DFT results

| Crystal | System | Theory | Remark | Estimated outward kinetic energy of the ejected SiO$_2$ after a recoil of 13.9 eV [eV] | Estimated outward kinetic energy of the ejected SiO$_2$ after a recoil of 15.09 eV [eV] | Estimated outward kinetic energy of the ejected SiO$_2$ after a recoil of 19.75 eV [eV] |
|---|---|---|---|---|---|---|
| β-Si$_3$N$_4$(10-10) (bare, then 2 N exchanged for 3 O, 3.0/nm²) | recoil ejection of SiO from the surface, collective outward-normal kick to SiO including bridging ligands, 2 Si-N, 1 Si-O and 1 O-Si surface bonds, Si 0.88 Å below the highest atom, 1.32 nm² cell, 0 K | r²SCAN molecular dynamics | not checked against measurements | 0.23 | 1.36 | 5.39 |